conversion of adsorbed CHCHCCHCHC and adsorbed oxygen into adsorbed CCHCHCCHC and adsorbed OH on Ru(10-11)
functional: RPBE//rev-vdW-DF2
remark: not checked against measurements
energy change of the surface reaction, each species adsorbed on its own: 0.11 eV

the reaction Rh(hfac)* + O* → Rh* + CF3C(O)2CHC(CF3)O* on Rh(111), hfac: hexafluoroacetylacetonate
functional: RPBE//rev-vdW-DF2
remark: this method puts whole depositions too far uphill
energy change of the surface reaction, each species adsorbed on its own: 0.87 eV

amorphous SiO2 bearing 4.1 fluorine atoms per square nanometer, reaction HfCp(NMe2)3 → Hf(C5H5)(NMe2)2* + NMe2* (opening one of the surface's Si-O bonds; HfCp(NMe2)3 = (cyclopentadienyl)tris(dimethylamido)hafnium), cell footprint 1.45 nm²
functional: r²SCAN+rVV10
remark: not checked against measurements; one patch of a glass that a learned potential made; the slab has a lower form
energy of the adsorbed products relative to the separated reactants: -1.59 eV

the reaction dmap* → CH3N(CH3)CH2C(CH3)O* + H* on Si-terminated NiSi2(111), dmap: 1-dimethylamino-2-propoxide
functional: optB88-vdW//rev-vdW-DF2
remark: not checked against measurements
energy change of the surface reaction, each species adsorbed on its own: 0.57 eV